DFT results

crystal  case  functional  remark  result
reaction Ru(chd)* + O* → Ru(cyclo[CH2CHCHCHCHCH])* + OH* on Ru(10-11)  chd: 1,3-cyclohexadiene  harmonic transition-state theory on optB88-vdW//rev-vdW-DF2  the same calculation in rev-vdW-DF2 missed its lab check on barriers  log10 k_fwd (s⁻¹ per site, unit coverages) at 200 °C 1.2; log10 k_fwd (s⁻¹ per site, unit coverages) at 300 °C 3.3; log10 k_fwd (s⁻¹ per site, unit coverages) at 400 °C 4.9; log10 of the reverse rate constant in s⁻¹ at 300 °C, per site at unit coverages 3.4
the reaction Al(CH3)3I* → Al(CH3)3* + I* on Mo(111)  -  harmonic transition-state theory on RPBE//rev-vdW-DF2  -  200 °C forward rate constant, log10(k/s⁻¹) 9.6; 300 °C forward rate constant, log10(k/s⁻¹) 10.1; 400 °C forward rate constant, log10(k/s⁻¹) 10.4; log10 of the reverse rate constant in s⁻¹ at 300 °C, per site at unit coverages -6.2